crystal; case; method; remark; ν̃_harm [cm^-1]
hydroxylated (101) face of α-cristobalite SiO₂ with 4.9 OH nm⁻² present as single silanols; gain peak (mostly the symmetric C-H stretch of CH3 bonded to N) in the infrared difference spectrum (after less before, reacting groups only, field normal to the surface, 20 cm-1 line width) of the step O-H* + Mo(NtBu)2(NMe2)2 → O-Mo(NtBu)2(NMe2)* + HNMe2, lateral cell size 1.6 nm²; r²SCAN+rVV10; "such values missed their lab check in r2SCAN+rVV10; the product may have lower forms"; 2962
clean, 2×1-reconstructed (001) face of silicon; band of the umbrella of GeH3 bonded to Si (one mode per cell) at the reacting site after the step GeH4(g) → GeH3* + H* (at the two atoms of one dimer (bare Si and bare Si)), lateral cell size 2.4 nm²; rev-vdW-DF2; the product may have lower forms; 753